Crystal & Functional & Remark & Result \\
\hline
interstitial H in amorphous In-Ga-Zn oxide (In:Ga:Zn = 2:1:1) & r2SCAN & a learned potential made the glass; not checked against measurements; in r2SCAN it would probably ionise first at some sites & σ(E$_a$,min) over sites for a single metal-to-metal H hop, q = -1 0.27 eV \\
two H at a single O vacancy site in amorphous Ga Zn oxide with Ga and Zn in the atomic ratio 1:1 & HSE06 (relaxed in HSE06) & a learned potential made the glass; not checked against measurements & σ(E$_a$,min) over sites for a single metal-to-metal H hop, q = 0 0.58 eV; between-site standard deviation of the lowest one-step barrier height ΔE‡ for converting a pair of M–H species to H$_2$ (net charge 0) 0.31 eV; site-to-site standard deviation of the lowest single-hop barrier from two metal-bound H atoms to one metal-bound H and a hydroxyl group in charge state 0 0.21 eV \\
interstitial H in amorphous InGaZnO4 (cooled at 3 K/ps) & r2SCAN & a learned potential made the glass; not checked against measurements & SD over sites of the lowest one-hop proton transfer barrier to another O, charge state +1 0.22 eV \\
hydrogen interstitial (H_i) in amorphous In-Zn oxide with In:Zn = 1:5 & HISS & a learned potential made the glass; not checked against measurements; only 9 of 24 sites gave a value; a larger cell would probably lower r2SCAN's barrier at most sites & standard deviation over sites of the lowest single-hop barrier, charge -1, from H on metal to a hydroxyl 0.22 eV \\
H_O in a-InGaO (In:Ga = 1:1) & r2SCAN & a learned potential made the glass; not checked against measurements; in r2SCAN it would probably ionise first at some sites & standard deviation over sites of the lowest single-hop barrier, charge +1, from H on metal to a hydroxyl 0.29 eV; σ(E$_a$,min) over sites for a single metal-to-metal H hop, q = +1 0.75 eV \\
substitutional hydrogen on an oxygen site, H_O, in amorphous indium gallium zinc oxide (In:Ga:Zn = 1:1:4) & HISS & a learned potential made the glass; not checked against measurements; in r2SCAN it would probably ionise first at some sites & standard deviation over sites of the lowest single-hop barrier, charge +1, from H on metal to a hydroxyl 0.23 eV; σ(E$_a$,min) over sites for a single metal-to-metal H hop, q = +1 0.72 eV \\
an O vacancy holding one H in amorphous In-Ga-Zn oxide (In:Ga:Zn = 5:1:3) & DD-PBE0 & a learned potential made the glass; not checked against measurements; in r2SCAN it would probably ionise first at some sites & σ(E$_a$,min) over sites for a single metal-to-metal H hop, q = +1 0.82 eV; standard deviation over sites of the lowest single-hop barrier, charge +1, from H on metal to a hydroxyl 0.29 eV \\
hydrogen interstitial (H_i) in amorphous In-Ga oxide with In:Ga = 1:5 & HSE06 (relaxed in HSE06) & a learned potential made the glass; not checked against measurements; a larger cell would probably lower r2SCAN's barrier at some sites & standard deviation over sites of the lowest single-hop barrier, charge -1, from H on metal to a hydroxyl 0.31 eV \\
substitutional hydrogen on an oxygen site, H_O, in amorphous indium gallium zinc oxide (In:Ga:Zn = 1:2:1) & HISS & a learned potential made the glass; not checked against measurements; in r2SCAN it would probably ionise first at some sites & standard deviation over sites of the lowest single-hop barrier, charge +1, from H on metal to a hydroxyl 0.35 eV; σ(E$_a$,min) over sites for a single metal-to-metal H hop, q = +1 0.47 eV \\
O-site vacancy in 1:2 In:Zn amorphous oxide (cation atomic ratio) & r2SCAN & a learned potential made the glass; not checked against measurements & σ over sites of the lowest single-hop barrier for vacancy migration, charge +2 0.23 eV \\
O-vacancy defect in a-In-Ga-Zn-O of metal composition In:Ga:Zn = 2:1:2 (atomic) & DD-PBE0 & a learned potential made the glass; not checked against measurements & σ over sites of the lowest single-hop barrier for vacancy migration, charge +2 0.30 eV \\
H interstitial in amorphous In-Ga-Zn-O (In:Ga:Zn = 3:2:1) & HSE06 (relaxed in HSE06) & a learned potential made the glass; not checked against measurements; only 14 of 32 sites gave a value; in r2SCAN it would probably ionise first at some sites; a larger cell would probably lower r2SCAN's barrier at some sites & standard deviation over sites of the lowest single-hop barrier, charge -1, from H on metal to a hydroxyl 0.28 eV \\
hydrogen interstitial (H_i) in amorphous In-Zn oxide with In:Zn = 1:3 & DD-PBE0 & a learned potential made the glass; not checked against measurements; only 7 of 28 sites gave a value; in r2SCAN it would probably ionise first at some sites; a larger cell would probably lower r2SCAN's barrier at most sites & standard deviation over sites of the lowest single-hop barrier, charge -1, from H on metal to a hydroxyl 0.38 eV \\
H interstitial in amorphous In-Ga-Zn-O (In:Ga:Zn = 1:1:2) & r2SCAN & a learned potential made the glass; not checked against measurements; in r2SCAN it would probably ionise first at some sites & σ(E$_a$,min) over sites for a single metal-to-metal H hop, q = -1 0.31 eV \\
H interstitial in amorphous In-Ga-Zn-O (In:Ga:Zn = 2:1:3) & DD-PBE0 & a learned potential made the glass; not checked against measurements & SD over sites of the lowest one-hop proton transfer barrier to another O, charge state +1 0.20 eV \\
O vacancy occupied by a single H atom in a-In$_2$O$_3$ & r2SCAN & a learned potential made the glass; not checked against measurements; in r2SCAN it would probably ionise first at most sites & σ(E$_a$,min) over sites for a single metal-to-metal H hop, q = +1 0.64 eV \\
two H at a single O vacancy site in amorphous In Ga oxide with In and Ga in the atomic ratio 3:1 & HISS & a learned potential made the glass; not checked against measurements; in r2SCAN it would probably ionise first at some sites; a larger cell would probably lower r2SCAN's barrier at most sites & site-to-site standard deviation of the lowest single-hop barrier from two metal-bound H atoms to one metal-bound H and a hydroxyl group in charge state 0 0.39 eV \\
H_O in a-InZnO (In:Zn = 2:1) & DD-PBE0 & a learned potential made the glass; not checked against measurements; in r2SCAN it would probably ionise first at some sites & standard deviation over sites of the lowest single-hop barrier, charge +1, from H on metal to a hydroxyl 0.36 eV; σ(E$_a$,min) over sites for a single metal-to-metal H hop, q = +1 0.44 eV \\
H interstitial in amorphous In-Ga-Zn-O (In:Ga:Zn = 10:1:1) & HISS & a learned potential made the glass; not checked against measurements; in r2SCAN it would probably ionise first at some sites & σ(E$_a$,min) over sites for a single metal-to-metal H hop, q = -1 0.44 eV \\
two H at a single O vacancy site in amorphous In Zn oxide with In and Zn in the atomic ratio 5:1 & DD-PBE0 & a learned potential made the glass; not checked against measurements; a larger cell would probably lower r2SCAN's barrier at some sites & site-to-site standard deviation of the lowest single-hop barrier from two metal-bound H atoms to one metal-bound H and a hydroxyl group in charge state 0 0.22 eV \\
an O vacancy holding two H in amorphous In-Ga oxide (In:Ga = 1:2) & HISS & a learned potential made the glass; not checked against measurements; a larger cell would probably lower r2SCAN's barrier at some sites & between-site standard deviation of the lowest one-step barrier height ΔE‡ for converting a pair of M–H species to H$_2$ (net charge 0) 0.71 eV; site-to-site standard deviation of the lowest single-hop barrier from two metal-bound H atoms to one metal-bound H and a hydroxyl group in charge state 0 0.71 eV \\
H interstitial in amorphous In-Ga-Zn-O (In:Ga:Zn = 1:4:1) & HSE06 & a learned potential made the glass; not checked against measurements; in r2SCAN it would probably ionise first at some sites; a larger cell would probably lower r2SCAN's barrier at some sites & standard deviation over sites of the lowest single-hop barrier, charge -1, from H on metal to a hydroxyl 0.42 eV \\
hydrogen interstitial (H_i) in amorphous In-Ga oxide with In:Ga = 2:1 & HISS & a learned potential made the glass; not checked against measurements; only 12 of 32 sites gave a value; in r2SCAN it would probably ionise first at some sites; a larger cell would probably lower r2SCAN's barrier at most sites & standard deviation over sites of the lowest single-hop barrier, charge -1, from H on metal to a hydroxyl 0.57 eV \\
O-vacancy defect in a-In-Ga-Zn-O of metal composition In:Ga:Zn = 1:3:2 (atomic) & HSE06 & a learned potential made the glass; not checked against measurements & σ over sites of the lowest single-hop barrier for vacancy migration, charge +2 0.35 eV \\